| formula | system | functional | remark | result |
|---|---|---|---|---|
| aqueous cleavage of the Si-O bond of Si(OH)-O at a corner of the prism Si6O9, on the edge between its two triangles, whose other corners bear H (a cluster model of SiO2) by HF with H3O⁺ | associative mechanism, not the lowest pathway located, 3 additional explicit waters, preformed etchant complex at 1 mol/L | r²SCAN-D4/SMD//B3LYP-D4 | this method missed its lab check | ΔG‡(25 °C, largest rise from reactants or any earlier minimum) 68.8 kJ mol⁻¹ |
| cleavage of the Mo–O bond by aqueous HF2⁻ in the MoO2(OH)-OMoO2OH cluster model of MoO3 | 3 additional explicit water molecules, 1 M etchant, pathway in which the metal first binds the incoming group | PBE0-D3(BJ)/SMD//B3LYP-D4 | this method missed its lab check; rough, as its top isn't a saddle; the metal has fewer neighbors than in many solids, so may react far more easily than its film; the metal may hold too few waters; ωB97M-V's barriers on metals are below measured ones; forms with a further bridge, which can be much lower, were left out | ΔG‡(25 °C, largest rise from reactants or any earlier minimum) 28.9 kJ mol⁻¹; base-10 logarithm of the per-bond Eyring rate in s⁻¹ at 25 °C and an etchant concentration of 1 mol L⁻¹ 7.7 |
| aqueous cleavage of the B-O bond of B(OH)2-OPO(OH)2 (a cluster model of borophosphosilicate glass) by OH⁻ | plus 3 explicit H2O, etchant conc. 1 M, proceeding associatively | PBE0-D3(BJ)/SMD//B3LYP-D4 | this method missed its lab check | ΔG‡(25 °C, largest rise from reactants or any earlier minimum) 33.2 kJ mol⁻¹; base-10 logarithm of the per-bond Eyring rate in s⁻¹ at 25 °C and an etchant concentration of 1 mol L⁻¹ 7.0 |
| HF-promoted aqueous Si–Br hydrolysis in SiH(SiH3)2–Br (a model cluster for Si after halogen etching) | 1 M etchant, 3 more waters treated explicitly, direct channel with no intermediate adduct, distinct from the lowest-lying path found | ωB97M-V/SMD//B3LYP-D4 | this method missed its lab check | ΔG‡(25 °C, largest rise from reactants or any earlier minimum) 50.0 kJ mol⁻¹ |